{"formula": "surface reaction N2O_ads → NO_ads + N_ads on Ir(111) with 9.7 × 10¹⁴ cm⁻² of preadsorbed O", "case": "1.03 nm² cell", "xc": "harmonic transition-state theory on rev-vdW-DF2", "remark": "this method missed its lab check on clean surfaces' barriers; the layer rearranges into a higher form than its reference, and a lower one may exist; the search may have missed a lower arrangement of the layer", "log10 k_fwd (s⁻¹) at 200 °C": -3.3, "log10 k_fwd (s⁻¹) at 300 °C": -0.8, "log10 k_fwd (s⁻¹) at 400 °C": 0.9, "log10 of the reverse rate constant in s⁻¹ at 300 °C, per site at unit coverages": 6.5, "log10 of the reactive sticking probability at 300 °C, assuming no blocking by the layer": -13.3}
{"formula": "CHCCHCO* → CHCCH* + CO* on Rh(100)", "xc": "harmonic transition-state theory on rev-vdW-DF2", "remark": "this method missed its lab check on barriers", "log10 k_fwd (s⁻¹) at 200 °C": 6.5, "log10 k_fwd (s⁻¹) at 300 °C": 7.7, "log10 k_fwd (s⁻¹) at 400 °C": 8.5, "log10 of the reverse rate constant in s⁻¹ at 300 °C, per site at unit coverages": 1.2, "log10 of the reactive sticking probability at 300 °C": 0.0}